At the HSE06 level, the (H<sub>i</sub> + V<sub>O</sub>) complex in θ-Al<sub>2</sub>O<sub>3</sub> (space group No. 12) (charge 0, spin 1/2, on the O site with 3 Al at a mean 1.79 Å, about Cs symmetry, nucleus: Al with 3 O at 1.76 to 1.80 Å and 1 H at 1.93 Å, with the most spin, mean of 2 alike) (remark: this charge is never the stable one; the isotropic part lacks core polarization) shows a principal ²⁷Al hyperfine value (smallest in size) of 398 MHz, a principal ²⁷Al hyperfine value (middle in size) of 399 MHz and a principal ²⁷Al hyperfine value (largest in size) of 477 MHz. At the HSE06 level, the (V<sub>N</sub> + Ge<sub>Al</sub>) complex in AlN (aluminum nitride) (charge -3, spin 1/2, about Cs symmetry, nucleus: Al with 3 N at 1.91 to 1.92 Å and 1 Ge at 2.37 Å, 2.37 Å from the atom with the most spin) (remark: the isotropic part lacks core polarization) shows a principal ²⁷Al hyperfine value (smallest in size) of -19.8 MHz, a principal ²⁷Al hyperfine value (middle in size) of -23.4 MHz and a principal ²⁷Al hyperfine value (largest in size) of -24.2 MHz.